crystal & theory & remark & Cu-Cl distance in the transition state (breaking bond) [Å] & Al-Cl distance in the transition state (forming bond) [Å] & magnitude of the transition state's imaginary frequency (rigid slab) [cm-1] & net Bader charge on the adsorbate in the transition state [e] & zero-point correction to the forward barrier [eV] \\
\hline
reaction Al(CH3)2Cl* + CuCl* → Al(CH3)2Cl2* + Cu* on the Al-terminated θ-CuAl2(001) surface & rev-vdW-DF2 & further bonds break past the saddle & 2.73 & 2.71 & 117 & -1.75 & 0.00 \\